Calculated properties

F6 Ge1 Tl2 in #164 / HSE06 / calculated bandgap energy 5.92 eV
LiV3N4 in Cmmm / r2SCAN / calculated bandgap energy 0.00 eV
F2 Hg1 in #186 / HSE06 / calculated bandgap energy 2.57 eV
Cd1 Na2 Sb2 Sr1 in #26 / HSE06 / calculated bandgap energy 0.81 eV
H2 P2 Pt1 in #14 / r2SCAN+rVV10 / calculated bandgap energy 1.54 eV
Au2 Ba1 O5 Sc2 in #123 / r2SCAN / calculated bandgap energy 0.00 eV
H1 Hf1 in #129 / r2SCAN / calculated bandgap energy 0.00 eV
O6 Th1 Ti2 in #12 / HSE06 / calculated bandgap energy 4.69 eV